Task: estimate the NEVPT2 result for InGa2AlO6 [Pna21, #33].
Answer: energy of the ⁴T2 crystal-field band of trivalent chromium 1.927 eV and Cr(III) ⁴T1(F) vertical excitation energy 2.97 eV

Task: estimate the NEVPT2 result for In2TiO5 [Pnma, #62].
Answer: energy of the ⁴T2 crystal-field band of trivalent chromium 1.823 eV and Cr(III) ⁴T1(F) vertical excitation energy 2.85 eV

Task: estimate the NEVPT2 result for mullite-type Bi2Ga4O9.
Answer: energy of the ⁴T2 crystal-field band of trivalent chromium 2.232 eV and Cr(III) ⁴T1(F) vertical excitation energy 3.26 eV

Task: estimate the NEVPT2 result for Na3PtIn3O8 [R-3m, #166].
Answer: energy of the ⁴T2 crystal-field band of trivalent chromium 1.968 eV and Cr(III) ⁴T1(F) vertical excitation energy 2.98 eV